DFT results

Formula	Symmetry	System	Theory	Remark	Result
hexagonal Ti2AlC	P63/mmc	Pd at an interstitial site	RPBE on r2SCAN geometries	not checked against measurements	heat of solution of Pd from bulk palladium -0.17 eV
an extra Ag atom in organosilicate glass (SiCOH) with one methyl group to each Si	-	charge 0, mean over cells' lowest sites	r²SCAN	not checked against measurements; the glass is a bond-switching model	incorporation energy with respect to bulk Ag 2.60 eV; solution energy relative to an isolated Ag atom -0.27 eV
tetragonal NbAl3	I4/mmm	substitutional Zr impurity at the Al site, lowest-energy inequivalent site, rich limits bounded by the elemental phases or spontaneous vacancy formation, competing compounds not considered	r²SCAN	not checked against measurements	dissolution energy of Zr from bulk Zr (Nb-rich) 0.33 eV; dissolution energy of Zr from bulk Zr (Al-rich) 0.97 eV
tetragonal IrO2	P42/mnm	Sb at an interstitial site	RPBE on r2SCAN geometries	not checked against measurements; it pushes an atom of Ir off its site	heat of solution of Sb from bulk antimony 5.24 eV
cubic AuAl2	Fm-3m	substitutional Ag impurity at the Au site	RPBE on r2SCAN geometries	not checked against measurements	dissolution energy of Ag with elemental bulk Ag and Au as reference states 1.33 eV
cubic NiSi2	Fm-3m	substitutional Na impurity at the Ni site	PBEsol on r2SCAN geometries	not checked against measurements	dissolution energy of Na with elemental bulk Na and Ni as reference states 6.15 eV
hexagonal Ti3SiC2	P63/mmc	substitutional Cr impurity at the Ti site, lowest-energy inequivalent site	RPBE on r2SCAN geometries	not checked against measurements	dissolution energy of Cr with elemental bulk Cr and Ti as reference states 1.57 eV
trigonal Ni2Al3	P-3m1	substitutional Sb impurity at the Ni site, element-rich limits at μ_i = μ_i(pure element) or where a vacancy formation energy reaches zero, other compounds neglected	r²SCAN	not checked against measurements; may not be converged with the cell's size	dissolution energy of Sb from bulk Sb (Ni-rich) 3.54 eV; dissolution energy of Sb from bulk Sb (Al-rich) 1.94 eV
Ru2Al3	I4/mmm	In on Ru's site	RPBE on r2SCAN geometries	not checked against measurements	dissolution energy of In with elemental bulk In and Ru as reference states 2.58 eV
cubic RuSi	Pm-3m	substitutional Na impurity at the Si site	RPBE on r2SCAN geometries	not checked against measurements; may not be converged with the cell's size	dissolution energy of Na with elemental bulk Na and Si as reference states 1.60 eV
tetragonal TiAlN2	I41/amd	substitutional Fe impurity at the Al site, ordered alloy	r²SCAN	not checked against measurements	dissolution energy of Fe with elemental bulk Fe and Al as reference states 1.83 eV
interstitial Mo in amorphous CaMgSi2O6	-	charge +3, Fermi level at the gap centre, ⟨lowest-energy site⟩ averaged over the simulation cells	r2SCAN+rVV10 on r2SCAN geometries	not checked against measurements; a learned potential made the glass	incorporation energy with respect to bulk Mo 1.06 eV; solution energy relative to an isolated Mo atom -4.93 eV
cubic HfN	Fm-3m	one Br atom captured by the Hf monovacancy, Br neighboring 6 N and 4 Hf, vacancy creation included, reference states: Br2(g) for added Br, elemental hafnium for removed Hf	r2SCAN+rVV10 on rescaled r2SCAN geometries	not checked against measurements	E_sol (no ZPE) 6.29 eV; impurity solution energy after r2SCAN zero-point correction 6.32 eV
cubic NbC	Fm-3m	substitutional Pd impurity at the C site	optB86b-vdW on r2SCAN geometries	not checked against measurements	Pd impurity formation energy, referenced to bulk Pd and diamond 3.09 eV
TiSi2	Fddd	Os on Si's site, rich limits set by the pure elements or spontaneous vacancies, ignoring other compounds	PBEsol on r2SCAN geometries	not checked against measurements	dissolution energy of Os from bulk Os (Ti-rich) 0.80 eV; dissolution energy of Os from bulk Os (Si-rich) 1.81 eV
cubic ScAl	Pm-3m	substitutional Hf impurity at the Sc site	optB86b-vdW on r2SCAN geometries	not checked against measurements	dissolution energy of Hf with elemental bulk Hf and Sc as reference states 0.53 eV
hexagonal Ti	P63/mmc	substitutional Os atom	RPBE on r2SCAN geometries	not checked against measurements	heat of solution of Os from bulk osmium -0.32 eV
interstitial In in amorphous CaMgSi2O6	-	charge +2, Fermi level at the gap centre, ⟨lowest-energy site⟩ averaged over the simulation cells	HSE06 on r2SCAN geometries	not checked against measurements; a learned potential made the glass	solution energy relative to an isolated In atom -1.02 eV
interstitial Mn solute atom in hydrogenated amorphous silicon carbonitride SiCN:H (39% H)	-	charge +1, Fermi level at the gap centre, ⟨lowest-energy site⟩ averaged over the simulation cells	DD-PBE0 on r2SCAN geometries	not checked against measurements; the glass is a bond-switching model	solution energy relative to an isolated Mn atom -0.46 eV
tetragonal WSi2	I4/mmm	substitutional Sc impurity at the W site	PBEsol on r2SCAN geometries	not checked against measurements; may not be converged with the cell's size	dissolution energy of Sc with elemental bulk Sc and W as reference states 0.78 eV
Ni2Si	Pnma	Re on Si's site	optB86b-vdW on r2SCAN geometries	not checked against measurements	dissolution energy of Re with elemental bulk Re and Si as reference states 3.24 eV
hexagonal VN	P-6m2	substitutional Be impurity at the N site	optB86b-vdW on r2SCAN geometries	not checked against measurements; a structure wasn't relaxed in its final electronic state	solution energy of Be relative to bulk Be and N2 6.56 eV
tetragonal TiAl3	I4/mmm	substitutional Cd impurity at the Ti site, element-rich limits at μ_i = μ_i(pure element) or where a vacancy formation energy reaches zero, other compounds neglected	RPBE on r2SCAN geometries	not checked against measurements	dissolution energy of Cd from bulk Cd (Ti-rich) 2.71 eV; dissolution energy of Cd from bulk Cd (Al-rich) 1.16 eV
cubic RuAl	Pm-3m	substitutional Bi impurity at the Al site	optB86b-vdW on r2SCAN geometries	not checked against measurements	dissolution energy of Bi with elemental bulk Bi and Al as reference states 2.87 eV